We ran r2SCAN+rVV10 on a (010)-oriented freestanding β-Ga2O3 (C2/m) film 10 cation layers thick (indexing cell 12.2 Å × 3.0 Å × 5.8 Å, H2O uptake of 10 per 69 Å² per side) (remark: not checked against measurements) and found that its surface stress f along the 5.81 Å cell axis (f > 0 for tension) is -0.32 N/m, its in-plane surface stress normal to the 5.81 Å lattice vector (positive = tensile) is -1.23 N/m and its magnitude of the surface shear stress along the 5.81 Å cell edge is 0.12 N/m.
We ran r2SCAN+rVV10 on a (100) slab in vacuum with 6 cation layers cleaved from bulk θ-Al2O3 (space group C2/m) (indexed on a 11.8 × 2.9 × 5.6 Å cell, 2×1 cell, with 1 × (O added as a peroxide) on each face per 33 Å² cell) (remark: not checked against measurements) and found that its surface stress f along the 5.81 Å cell axis (f > 0 for tension) is -2.38 N/m, its in-plane surface stress normal to the 5.81 Å lattice vector (positive = tensile) is 1.52 N/m and its magnitude of the surface shear stress along the 5.81 Å cell edge is 0.00 N/m.